With r2SCAN, we obtain for AmZnPO (R-3m) an interband part of Im ε(ω) at a photon energy of 3 eV of 4.0 and an interband part of Im ε(ω) at a photon energy of 5 eV of 11.
Calculations on hexagonal Hf<sub>5</sub>Sn<sub>3</sub>O (hafnium tin oxide) (P6<sub>3</sub>/mcm, no. 193) with r2SCAN yield an interband part of Im ε(ω) at a photon energy of 0.5 eV of 56, an interband part of Im ε(ω) at a photon energy of 0.75 eV of 32, an interband part of Im ε(ω) at a photon energy of 1 eV of 22, an interband part of Im ε(ω) at a photon energy of 1.25 eV of 20, an interband part of Im ε(ω) at a photon energy of 1.5 eV of 17 and an interband part of Im ε(ω) at a photon energy of 2 eV of 20.
With r2SCAN, we obtain for cubic W-Cr-Ga compound WCr<sub>4</sub>Ga (F-43m, no. 216) an interband part of Im ε(ω) at a photon energy of 3 eV of 22 and an interband part of Im ε(ω) at a photon energy of 5 eV of 18.
Calculations on tetragonal Sm<sub>2</sub>InGe<sub>2</sub> (samarium indium germanide) (P4/mbm, no. 127) with r2SCAN yield an interband part of Im ε(ω) at a photon energy of 0.5 eV of 30, an interband part of Im ε(ω) at a photon energy of 0.75 eV of 23, an interband part of Im ε(ω) at a photon energy of 1 eV of 26, an interband part of Im ε(ω) at a photon energy of 1.25 eV of 28, an interband part of Im ε(ω) at a photon energy of 1.5 eV of 24 and an interband part of Im ε(ω) at a photon energy of 2 eV of 25.
Calculations on orthorhombic Nb-V-Ni-Rh compound NbVNiRh (Pmmm, no. 47) with r2SCAN yield an interband part of Im ε(ω) at a photon energy of 3 eV of 21 and an interband part of Im ε(ω) at a photon energy of 5 eV of 11.
With r2SCAN, we obtain for tetragonal Ca-Ag-Al compound CaAg<sub>4</sub>Al<sub>8</sub> (I4/mmm, no. 139) an interband part of Im ε(ω) at a photon energy of 3 eV of 16 and an interband part of Im ε(ω) at a photon energy of 5 eV of 3.4.
With r2SCAN, we obtain for monoclinic CaRuSi<sub>2</sub> (calcium ruthenium silicide) (P2<sub>1</sub>/m, no. 11) an interband part of Im ε(ω) at a photon energy of 3 eV of 13 and an interband part of Im ε(ω) at a photon energy of 5 eV of 8.1.
Calculations on Rb2PaO4 (I4/mmm) with r2SCAN yield an interband part of Im ε(ω) at a photon energy of 0.5 eV of 6.1, an interband part of Im ε(ω) at a photon energy of 0.75 eV of 1.9, an interband part of Im ε(ω) at a photon energy of 1 eV of 0.38, an interband part of Im ε(ω) at a photon energy of 1.25 eV of 0.56, an interband part of Im ε(ω) at a photon energy of 1.5 eV of 0.98 and an interband part of Im ε(ω) at a photon energy of 2 eV of 1.1.
With r2SCAN, we obtain for tetragonal Y-Mg-In compound Y<sub>2</sub>MgIn<sub>2</sub> (P4/mbm, no. 127) an interband part of Im ε(ω) at a photon energy of 3 eV of 9.9 and an interband part of Im ε(ω) at a photon energy of 5 eV of 7.5.
With r2SCAN, we obtain for PdPt5Zn2 (Pbam) an interband part of Im ε(ω) at a photon energy of 0.5 eV of 61, an interband part of Im ε(ω) at a photon energy of 0.75 eV of 43, an interband part of Im ε(ω) at a photon energy of 1 eV of 41, an interband part of Im ε(ω) at a photon energy of 1.25 eV of 35, an interband part of Im ε(ω) at a photon energy of 1.5 eV of 28 and an interband part of Im ε(ω) at a photon energy of 2 eV of 25.
With r2SCAN, we obtain for tetragonal Ba-Y-In compound BaY<sub>4</sub>In<sub>5</sub> (P4/mmm, no. 123) an interband part of Im ε(ω) at a photon energy of 3 eV of 11 and an interband part of Im ε(ω) at a photon energy of 5 eV of 5.6.
Calculations on tetragonal La-Ag-Ga-Al compound LaAgGa<sub>2</sub>Al<sub>4</sub> (P4/mmm, no. 123) with r2SCAN yield an interband part of Im ε(ω) at a photon energy of 3 eV of 26 and an interband part of Im ε(ω) at a photon energy of 5 eV of 6.9.